DFT results

r2SCAN with HSE06 band edges predicts that a K-on-Ba substitution in monoclinic BaSi2O5 (site 8f at 0.16 0.45 0.44) (remark: further charges may be stable) has an ε(-/0) − Ev of 1.79 eV and an Ec − ε(-/0) of 4.78 eV.

r2SCAN predicts that Sr2Co2O5 (Cc) has an E_hull of 33 meV per atom, an atomisation energy per atom of 5.13 eV/atom and a crystal density of 5.17 g cm⁻³.

r2SCAN gives a (10-11) slab of Ba4RhO6 (R-3c) (outermost layer a half layer of Ba, subsurface 2 O, from the bulk band edges) (remark: The ionisation energy lies outside the usual range, so it may be wrong) a VBM depth below vacuum of 3.96 eV.

r2SCAN predicts that a (11-20) slab of NaN3 (R-3m) (outermost layer NaN3, subsurface NaN3, from the bulk band edges) has a VBM depth below vacuum of 5.51 eV.

r2SCAN gives Ba2Cu2FeF12 (P-1) an atomic volume of 13.3 Å^3/atom.

r2SCAN with HSE06 band edges predicts that Sb on Te's site in Ba3Te2O9 (P63/mmc) (in the growth that favours it most) (remark: further charges may be stable) has a defect formation energy at the valence band maximum (q = +1) of 1.90 eV, a defect formation energy at the valence band maximum (q = 0) of 1.81 eV and a defect formation energy at the valence band maximum (q = -1) of 3.13 eV.

HSE06 predicts that Ca on Cu's site in CaCu2O4 (I41/a) has an ε(-/0) − Ev of 1.02 eV and an Ec − ε(-/0) of 1.25 eV.

DD-RSH-CAM gives Cu vacancy in wurtzite-stannite Cu2ZnGeS4 (Pmn21) an ε(-/0) − Ev of 0.09 eV and an Ec − ε(-/0) of 2.23 eV.

r2SCAN with HSE06 band edges predicts that interstitial H in BaBe2Si2O7 (Pmn21) has an ε(-/+) − Ev of 4.78 eV and an Ec − ε(-/+) of 2.86 eV.

r2SCAN+rVV10 predicts that a (11-1) slab of C22H24CuN4O4 (P-1) (outermost layer O (out of CONH), subsurface a half layer of C2O2H4, 2 C, CH3, CNH (out of CONH) and CH, from the bulk band edges) has a VBM depth below vacuum of 6.40 eV.

r2SCAN with HSE06 band edges predicts that Hf on Zn's site in zinc-blende ZnSe (F-43m) (remark: further charges may be stable) has a no-phonon line energy for hole trapping by the defect in charge state +1 of 1.60 eV, a Franck–Condon shift for hole capture at charge +1 of 0.28 eV, a mean phonon energy Eph for capture of a hole by the +1 charge state of 24 meV, a lower bound on the HR factor for hole capture at charge +1 of 11.4, a classical barrier ΔEb for non-radiative hole capture in the +1 charge state of 1.58 eV and an Eem (radiative h⁺ capture, initial charge +1) of 1.32 eV.

RPA+ on r2SCAN's orbitals gives Ge hopping between interstitial positions in zincblende BN (doubly positive) (remark: this method missed its lab check) an Em (3D) of 4.92 eV.

r2SCAN+rVV10 with HSE06 band edges gives Na on the K site in KNaTe (Pnma) (in the growth that favours it most) a defect formation energy at the valence band maximum (q = +1) of -0.05 eV and a defect formation energy at the valence band maximum (q = 0) of 0.12 eV.

PBE0 gives the O-vacancy pair (O_F–v_Ca) in CaF2 (Fm-3m) (remark: O_F–v_Ca(+1) can rearrange into a lower defect; the host may rearrange around O_F–v_Ca(+1); O_F–v_Ca can rearrange into a lower defect; the host may rearrange around O_F(+1); the host may rearrange around v_Ca(0)) a binding energy of the complex for O_F^{+} + v_Ca^{0} → (O_F–v_Ca)^{+} (positive if bound) of 3.02 eV.

r2SCAN predicts that the (103) surface of ThNi2Si2 (I4/mmm) (ending in Ni over Si) has a half the trace of the surface stress tensor (tensile positive) of -0.1 N/m.

r2SCAN predicts that Al4SiC4 (P63mc) has a Si–C nearest-neighbor distance of 1.86 Å and an Al–C nearest-neighbor distance of 1.91 Å.